With r²SCAN+rVV10, we obtain for a KAgC₂(110) slab (space group P4/mmm) (film 14.9 angstroms in thickness) an electron affinity χ of 2.8 eV.
With PBEsol+D3(BJ), we obtain for Ag2HgSI2 (space group Cmc21) (remark: doubtful: it includes the strain energy of another functional's geometry) a formation enthalpy of -0.3 eV/atom.
Calculations on Mg₃La₃Cu₃As₂P₄ (space group Cm) with HSE06 hybrid DFT yield an orientationally averaged effective hole mass (harmonic average) of 0.331 mₑ and a ΔH_mix relative to MgLaCuP₂ (P3m1) and MgLaCuAs₂ (P3m1) of 2.464 meV per atom.
With EAM (force field), we obtain for Pd₈NiPt₃ (space group P1) (remark: doubtful: the cell and its end members may not have kept one structure) a ΔH_mix relative to Pd₂Ni (C2/m) and Pd₂Pt (C2/m) of -6.772 meV per atom.
With HSE06 hybrid DFT, we obtain for a Cd₃S₂Te(100) slab (space group Imm2) (film 8.5 angstroms in thickness) a γ_surf of 0.3 J m-2.
Calculations on La₃Au₂Ag₃ (space group P6̄2m) with GGA-PBEsol yield a DOS within ~0.4 eV of EF of 0.740 states/eV per atom.
Calculations on a ZrNiCuAl(112̄0) slab (space group P6̄m2) (film 4.1 angstroms in thickness) with r2SCAN meta-GGA yield an electron work function of 4.3 eV.
Calculations on a CaPtGa(112̄0) slab (space group P6̄m2) (film 8.6 angstroms in thickness) with r2SCAN meta-GGA yield a γ_surf of 1.1 J m-2.
Calculations on Fe₂Ir₃ (space group R3̄m) with r2SCAN meta-GGA yield a DOS within ~0.2 eV of EF of 0.905 states/eV per atom, a spin polarisation near the Fermi level of -20.13 % and a maximum atom-resolved spin moment of 3.078 μB.
Calculations on the (100) surface of stishovite (SiO2) (space group P42/mnm) (8.4 Å film) with r2SCAN meta-GGA yield a γ_surf of 1.4 J m-2. When SiO2 (amorphous, fused silica) is measured, the mean surface energy is 0.3 J/m² (approximate, solid-vapour).
Calculations on Rh substituting for Si in Bi4Si3O12 (space group I-43d) (1 in 6) with mBJ yield a total magnetic moment per cell of 1 μB and a maximum atom-resolved spin moment of 0.613 μB.
With PET-OMAD-S+D3(BJ) (machine-learned potential), we obtain for BeCd₄SeS₄ (space group P1) a transverse sound velocity vt of the polycrystalline aggregate of 2.075 km s⁻¹ and a Debye temperature ΘD from the average sound velocity of 248.0 K.
Calculations on CeNi₉Si₂ (space group I4₁/amd) with rMS-RPBEl yield a DOS within ~0.4 eV of EF of 1.127 states/eV per atom.
With MVS, we obtain for Ru2CoCu4Al (space group R3m) a DOS within ~0.4 eV of EF of 0.601 states/eV per atom, a spin polarisation near the Fermi level of -27.12 % and a maximum atom-resolved spin moment of 2.117 μB.
With HSE06 hybrid DFT, we obtain for double perovskite NaMgLaTeO₆ a computed width of the largest electronic gap close to EF of 4.542 eV and a computed energy gap between occupied and unoccupied states of 4.542 eV.
Calculations on I substituting for Te (6-fold site) in a sheet of Bi3Te4 (25% I) with optB88-vdW (remark: doubtful) yield a DOS within ~0.4 eV of EF of 0.575 states/eV per atom.
Calculations on Co₇Ni₂ (space group P3̄1m) with PET-OMat-S (machine-learned potential) yield an average volume per atom of 11 Å³/atom.
Calculations on a Se-for-As substitution (next to 3 As and 1 Fe) in FeAs₄ (space group C2/m) (substituted fraction x = 1/24) with HSE06 hybrid DFT yield a ΔE_sub of 1.0 eV.
Calculations on V substituting for Ta in Ti2TaSi6 (space group C222) (1 in 4) with HSE06 hybrid DFT yield a ΔE_sub of 0.3 eV.
Calculations on Sb substituting for P in Y8As4P3S (space group R-3m) (1 in 6) with r2SCAN meta-GGA yield a unit-cell edge length a of 8.162 Å, a lattice constant c of 19.98 Å, a ⟨dNN⟩ (dopant site, 6-fold coordination) of 2.974 Å and a per-atom volume change ΔV/V0 of 1.869 %.
With GGA-PBEsol, we obtain for a film with its surfaces parallel to the (101) planes of HfTiSi (approximately 10 Å thick, indexed in the ordered unit cell, with V on the outermost Ti sites) an electron work function of 3.3 eV.
Calculations on Y₄SeS₄ (space group P1̄) with r2SCAN meta-GGA yield a computed energy band gap of 0.0 eV.
With r²SCAN+rVV10, we obtain for a neutral Ni vacancy (next to 2 Au, 3 Bi, 3 In and 6 Ni) in Ni3AuInBi (space group P3m1) (36-atom cell) a DOS within ~0.4 eV of EF of 0.545 states/eV per atom.
With GGA-PBEsol, we obtain for a Ni-for-Si substitution in Ir₂Si (space group Pnma) (substituted fraction x = 1/8) a DOS within ~0.4 eV of EF of 0.595 states/eV per atom.